First-principles data

V2Ni [P-3m1] by HSE06 hybrid DFT => average volume per atom 12.1 Å³ per atom
MnPb2 [I4/mcm] by HSE06 hybrid DFT (remark: not the ground state) => average volume per atom 25.9 Å³ per atom